According to r2SCAN+U and HSE06, MnW3P6O24 (R3) (remark: has imaginary modes) has a high-frequency relative permittivity of 3.63, a refr. index of 1.90, a birefringence of 0.008, a R (below Eg) of 0.097, a high-frequency polarizability α∞ of 52.4 Å³ per formula unit and a highest polar LO phonon frequency of 1276 1/cm. According to r2SCAN, Na2S4O6·2H2O (C2) has a high-frequency relative permittivity of 2.54, an ε0 − ε∞ of 2.34, a refr. index of 1.59, a birefringence of 0.137, a R (below Eg) of 0.052 and a high-frequency polarizability α∞ of 19.4 Å³ per formula unit.